Simulation summary

At the PET-OMAD-S+D3(BJ) (machine-learned potential) level, B3 beryllium telluride ((111) biaxial strain, ε = +1%) shows a strain energy per atom of 1.878 meV atom⁻¹ and a half-trace of the in-plane stress tensor (compression negative) of 1.410 GPa.

According to GFN1-xTB (tight binding), Al6P5As (space group C222, #21) (uniaxial [010] strain of +0.8%) has a strain energy per atom of 0.280 meV atom⁻¹ and a uniaxial normal stress (compression negative) of 0.528 GPa.

According to r²SCAN+D3(BJ), zirconium(IV) selenide (space group R-3m, #166) ((0001) biaxial strain, ε = -1.5%) has a strain energy per atom of 5.233 meV atom⁻¹ and a half-trace of the in-plane stress tensor (compression negative) of -2.137 GPa.

At the GFN1-xTB (tight binding) level, α-Ti (space group P63/mmc) (-2% uniaxial strain along [0001]) shows a strain energy per atom of 3.372 meV atom⁻¹ and a uniaxial normal stress (compression negative) of -3.565 GPa.

According to DFT (PBEsol), stannite Cu2HgSnS4 ((001) biaxial strain, ε = -0.75%) has a strain energy per atom of 0.537 meV atom⁻¹ and a half-trace of the in-plane stress tensor (compression negative) of -0.545 GPa.

At the DFT (PBEsol) level, SiGe (space group Fmmm, #69) (-1.5% (001) biaxial strain, out-of-plane dimension fixed) shows a strain energy per atom of 5.706 meV atom⁻¹ and a half-trace of the in-plane stress tensor (compression negative) of -2.791 GPa.

At the LDA+U level, Sr2CuInO3S (space group P4/nmm) (+1.6% biaxial strain in the (001) plane) shows a strain energy per atom of 4.753 meV atom⁻¹ and a half-trace of the in-plane stress tensor (compression negative) of 2.983 GPa.

According to r2SCAN meta-GGA, InGa3AlSb5 (space group R3m, #160) (+2% (0001) biaxial strain, out-of-plane dimension fixed) has a strain energy per atom of 8.972 meV atom⁻¹ and a half-trace of the in-plane stress tensor (compression negative) of 2.257 GPa.

At the r2SCAN meta-GGA level, Ga2AlN3 (space group I-4m2, #119) ((110) biaxial strain, ε = -2.25%) shows a strain energy per atom of 10.71 meV atom⁻¹ and a half-trace of the in-plane stress tensor (compression negative) of -6.904 GPa.

At the r2SCAN meta-GGA level, InGaZnO4 (space group R3m) (-1% biaxial strain in the (11-20) plane) shows a strain energy per atom of 1.924 meV atom⁻¹ and a half-trace of the in-plane stress tensor (compression negative) of -2.477 GPa.

At the r2SCAN meta-GGA level, MgMoN2 (space group P63/mmc) (-4.5% biaxial strain in the (10-10) plane) shows a strain energy per atom of 82.15 meV atom⁻¹ and a half-trace of the in-plane stress tensor (compression negative) of -32.30 GPa.

According to DFT (PBEsol), monoclinic copper germanium sulphide ((001) biaxial strain, ε = -1.5%) has a strain energy per atom of 4.398 meV atom⁻¹ and a half-trace of the in-plane stress tensor (compression negative) of -2.658 GPa.